Computed values

rev-vdW-DF2 gives the band of the symmetric C-H stretch of CH2 bonded to C and N (mixed with the C-H stretch of CH3 bonded to N; one mode per cell) at the reacting site after the step N-Hf(NH2)(NEtMe)2* + NH3 → N-Hf(NH2)2(NEtMe)* + HNEtMe (earlier: Hf(NEtMe)4 binds at N-H and loses NEtMe as HNEtMe, then NH3 replaces the grafted group's NEtMe with NH2, releasing HNEtMe) on β-Si₃N₄(0001) functionalized with NH₂ at 6.0/nm² and NH at 6.0/nm² (cell covering 1.5 square nanometres) (remark: such values missed their lab check in r2SCAN+rVV10; the product may have lower forms) a harm. freq. of 2809 cm-1.
PBEsol on r2SCAN geometries predicts that gold at the aluminum position (Au_{Al}) in V₂AlC (vanadium aluminium carbide) [P6₃/mmc] (remark: not checked against measurements) has a solution energy of Au relative to bulk Au and bulk Al of 0.34 eV.
r2SCAN+rVV10//rev-vdW-DF2 gives the reaction Al(EtCp)(CH3)* → Al(CH3)* + (EtCp)* on Al-terminated Ni2Al3(10-11) (remark: the same calculation in rev-vdW-DF2 missed its lab check; an adsorbate's ring lies on the surface, and has nearly left its metal) an activation energy from the adsorbed reactant of 0.21 eV.
r2SCAN-D4//ωB97X-D3(BJ) gives the reactant adduct in the vapor-phase protolysis step AlH(CH₃)(NH₂) + NH₃ → AlH(NH₂)₂ + CH₄ (multiplicity: singlet) (remark: not checked against measurements) an enthalpy at 298 K with respect to the infinitely separated reactants of -89.6 kJ/mol.
DFT (r2SCAN) gives a defect pair of titanium at the molybdenum position and interstitial hydrogen (Ti_{Mo}–Hᵢ) in molybdenite (moly disulfide) [P6₃/mmc] (2H polytype, at the measured lattice, charge -1, Cs symmetry, atom: the defect's H, with 1 S as neighbours) (remark: the structure may be metastable in r2SCAN) a highest single-atom vibrational wavenumber with all other atoms frozen of 2495 cm-1, a middle principal Einstein frequency of the atom with the rest of the lattice held fixed of 527 cm-1 and a ν̃_E (softest axis, all other atoms fixed) of 497 cm-1.
r2SCAN on HSE06 geometries gives nitrogen on the boron site (N_{B}) in h-boron nitride [P6₃/mmc] (at the measured lattice, charge +1, spin 1/2, about D3h symmetry, nucleus: B with 3 N at 1.44 to 1.45 Å, 4.41 Å from the atom with the most spin, mean of 6 alike) an e²qQ/h for ¹¹B of 3.74 MHz and a spin density integrated over the atom's Voronoi cell of 0.001 electrons.
ωB97M-V/C-PCM//B3LYP-D4 predicts that the aqueous-phase hydrolysis of the Zr-O linkage by H₃O⁺ in the Zr(OH)₃-OZr(OH)₃ cluster representing ZrO₂ (no further explicit waters, etchant at 1 mol/L, hydrolysis) (remark: this method missed its lab check; the metal has fewer neighbors than in many solids, so may react far more easily than its film; the metal may hold too few waters; with so few waters the barrier may be far off; ωB97M-V's barriers on metals are below measured ones; forms with a further bridge, which can be much lower, were left out) has a free energy of activation ΔG_act (25 °C, max. rise from reactants or any prior minimum) of 98.2 kJ/mol and a log10(k_Eyring/s⁻¹) per bond at 25 °C with 1 mol/L etchant of -4.4.
HSE06 on r2SCAN geometries predicts that a Ga atom (bonded to 5 O at 1.83 to 2.19 Å) in amorphous gallium zinc oxide with an atomic Ga:Zn ratio of 5:1 (melt-quench model no. 4, without defects) (remark: such values missed their lab check; a learned potential made the glass) has a C_Q(⁷¹Ga) of 20.2 MHz.
HSE06+D3(BJ)//r2SCAN+rVV10 gives a supported Cu_4 cluster on bare GaAs(110) (lowest-energy geometry found, no chemical reaction with the support) (remark: the same calculation in r2SCAN+rVV10 missed its lab check; an atom lies within the surface; the intact adatom is only metastable; rests on an intact structure that is metastable against reacting with the surface) a per-atom dissociation energy of the supported cluster into isolated adatoms of 0.72 eV.
DFT (r2SCAN) predicts that an O atom (bonded to 3 Ga; 2.96 Å from the defect) at an O vacancy (charge +2; the missing O was bonded to 3 Ga; nearest metals Ga at 1.8 Å, Ga at 2.3 Å, Ga at 2.4 Å, Ga at 2.5 Å and In at 3.5 Å) in amorphous In-Ga oxide (In:Ga = 1:5) (remark: such values missed their lab check; a learned potential made the glass) has a ¹⁷O quadrupole coupling C_Q (eQV_zz/h) of 6.05 MHz and a quadrupolar asymmetry parameter ηQ of 0.53.
PBEsol on r2SCAN+rVV10 geometries predicts that La substituting for Zr paired with an O vacancy at the 180° domain wall on (100) in polar orthorhombic (Pca2₁) ZrO₂ (tetragonal mode flipped across the wall, polar layers aligned, charge state +1, fractional positions (0, 0, 0) and (-0.25, -0.25, 0.25) in the non-polar parent cell, O site of coordination 3, 1 defect per 51 Å² of wall, O passing through the cation plane as the wall moves) (remark: not checked against measurements) has a domain-wall motion barrier without the defect, for the same wall area of 0.086 eV.
RPBE gives F diffusion in bulk fcc Ir (remark: the same calculation in r2SCAN missed its lab check) an energy of substitutional F above the most favourable F configuration there of 0.00 eV, a substitutional fluorine–iridium vacancy pair energy relative to the most stable fluorine state there of 0.31 eV and a ΔE(F_i) relative to the most stable F state there of 2.42 eV.